DFT results

lone indium atom on a free-standing one-layer 1H-WSe2 membrane with a top-side Se vacancy dimer | HSE06+rVV10 on r2SCAN+rVV10 geometries (remark: the same calculation in r2SCAN+rVV10 missed its lab check) | binding energy at the most stable site, relative to the free atom (positive = bound) 2.52 eV | transition-state energy for penetration relative to the free atom 2.18 eV | lowest-energy-site energy with respect to an adatom on the pristine monolayer -1.65 eV | energy at the top of the pass-through path measured from the adatom state on the pristine monolayer 3.06 eV
amorphous InZnO_x (In/Zn = 1/3), O atom (bonded to 4 Zn; 3.92 Å from the defect) at interstitial H (charge +1; as a hydroxyl; nearest metals Zn at 2.3 Å, Zn at 2.3 Å, Zn at 2.5 Å, Zn at 2.5 Å and In at 2.6 Å) | DFT (r2SCAN) (remark: not checked against measurements; a learned potential made the glass; without the cell's charged background, about 0.2 eV higher per unit of positive charge; with the core hole its sign may differ) | ΔE_B(O 1s, initial state) with respect to the pristine-film O average 0.10 eV | initial-state ΔBE(O 1s) vs. the same atom without the defect 0.11 eV
potassium–silver neutral-atom pair in isolation, lowest state found, head-on (180° c.m. scattering), c.m. energies | scalar-relativistic CCSD(T) (remark: not checked against measurements) | minimum internuclear distance at a collision energy of 1000 eV 0.586 Å | minimum internuclear distance at a collision energy of 3000 eV 0.3982 Å
clean (110) facet of Mo, reaction EtOH → C2H5O* + H* (by C-H scission; EtOH = ethanol), 1.12 nm² of surface per supercell | r2SCAN+rVV10 | d_TS(C–H) of the bond cleaved in the reaction 1.49 Å | minimum possible magnitude of the transition state's imaginary frequency 1074 cm⁻¹